* orthorhombic CuSrS2 (Cmcm, #63): vdW-DF-cx (remark: doubtful: it includes the strain energy of another functional's geometry) E_f -1.3 eV atom⁻¹
* rhombohedral IrMo (R-3m, #166): DFT-LDA E_f -0.1 eV atom⁻¹
* cubic BiCu3S4 (P-43m, #215): HSE06 hybrid DFT (remark: doubtful: it includes the strain energy of another functional's geometry) E_f -0.2 eV atom⁻¹
* orthorhombic AuBaO2 (Cmmm, #65): MS2 (remark: doubtful: it includes the strain energy of another functional's geometry) E_f -1.5 eV atom⁻¹
* rhombohedral HgSrS2O8 (R-3, #148): PBEsol+D3(BJ) (remark: doubtful: it includes the strain energy of another functional's geometry) E_f -1.8 eV atom⁻¹
* rhombohedral BiY3O6 (R-3, #148): HSE06 hybrid DFT (remark: doubtful: it includes the strain energy of another functional's geometry) E_f -3.1 eV atom⁻¹
* orthorhombic NiV (Pmma, #51): SevenNet-0 (machine-learned potential) E_f -0.2 eV atom⁻¹
* trigonal V2ZrSiC4 (P3m1, #156): MS2 (remark: doubtful: it includes the strain energy of another functional's geometry) E_f 0.1 eV atom⁻¹
* rhombohedral CuCo3Ti2 (R-3m, #166): AM05 (remark: doubtful: it includes the strain energy of another functional's geometry) E_f -0.2 eV atom⁻¹
* orthorhombic Co2IrRu3Ta2 (Pmm2, #25): DFT (PBEsol) E_f -0.3 eV atom⁻¹
* trigonal Mo2ZrSiC4 (P3m1, #156): MS-PBEl E_f 0.2 eV atom⁻¹
* trigonal ordered Ta0.5Nb0.5C (P-3m1, #164): PET-MAD-S 1.6 (machine-learned potential) E_f -0.6 eV atom⁻¹